Simulation summary

[r2SCAN] PtCuZn4 (C2/m): EFG tensor eigenvalue V_zz for Pt = 9.42 ×10²¹ V/m², asymmetry parameter of the electric field gradient at Pt = 0.58
[r²SCAN+rVV10] Mo(110) on LiAlO2(100) (γ-LiAlO2 structure) (remark: this method failed a lab check: a work of adhesion's change between two substrates): W_sep = 1.48 J/m^2, adhesion work (no more than twice the surface energy of the metal) = 1.48 J/m^2
[r²SCAN+rVV10 with HSE06 band edges] WSi2(110)/1L Bi2Se3 (remark: the sheet didn't stay whole; this method failed a lab check: a barrier's change between two contacts, against spectra): n-type SBH = -0.782 eV
[r2SCAN] Hf2Au2In (P42/mnm, No. 136), recoil-free γ-ray resonance absorption by gold-197: quadrupolar splitting for Au = 1.55 mm/s, EFG tensor eigenvalue V_zz for Au = 13.8 ×10²¹ V/m², asymmetry parameter of the electric field gradient at Au = 0.59
[r2SCAN] Co3Ru (P-6m2, No. 187) (remark: Frozen waves, with the older PAW data and other k-points and smearing, don't reproduce the mode at 144 cm⁻¹, so its frequency and any shift are doubtful): percent a-axis strain at 1% volumetric strain = 0.33, percentage change in lattice constant c for a volume change of 1% = 0.34
[r2SCAN] β-lithium orthovanadate, at 600 K: percentage contribution of four-phonon processes to the scattering of heat-carrying phonons = 17
[r2SCAN] Nb2AuSn (I4/mmm, No. 139): size of the Au NMR quadrupolar coupling C_Q = 302 MHz, max. NQR freq. (Au) = 151 MHz
[r2SCAN] Gd2CoGe2 (C2/m, No. 12): ħω_p = 2.31 eV, root mean square (RMS) electron velocity on the Fermi surface = 2.77 ×10⁵ m/s, ρ_0λ product = 28.5 ×10⁻¹⁶ Ω m², ħω_p,min = 1.72 eV, max. plasma freq. = 2.90 eV, resistivity × MFP along the best axis = 18.6 ×10⁻¹⁶ Ω m²
[r²SCAN with spin–orbit coupling] MnRhIr2 (I4/mmm, No. 139): orbital moment per Mn atom (M ∥ c) = 0.035 μ_B, orbital moment per Rh atom (M ∥ c) = -0.015 μ_B
[r2SCAN] rhombohedral lanthanum aluminate, pair made of Mg incorporated on the Al sublattice and N incorporated on the O sublattice (MgAl–NO) (remark: Mg_Al–N_O(+1) is lower with its parts further apart; the host may rearrange around N_O(+2)): binding energy E_b (Mg_Al′ + N_O^{••} -> (Mg_Al–N_O)^{•}, energy released on pairing) = 0.41 eV
[r2SCAN] FePt2Sn4 (R-3m): EFG tensor eigenvalue V_zz for Pt = -7.05 ×10²¹ V/m², asymmetry parameter of the electric field gradient at Pt = 0.01
[r²SCAN with spin–orbit coupling] ScTiCo2 (P4/mmm, No. 123): magnetocrystalline anisotropy energy per unit volume = 0.0030 MJ/m³, magnetocrystalline energy = 0.0005 meV per magnetic atom